Calculated properties

PBEsol+SOC predicts that the hexagonal UAuSn(11-20) surface [P6_3/mmc] (5.0 Å thick film) (remark: doubtful: the cells may be in different spin or electronic states, so their differences needn't come from the stated change) has a specific surface energy of 1.06 J m⁻².
r²SCAN gives the tetragonal U2PtC2(110) surface [I4/mmm] (7.4 Å thick film) (remark: doubtful) a WF of 3.09 eV.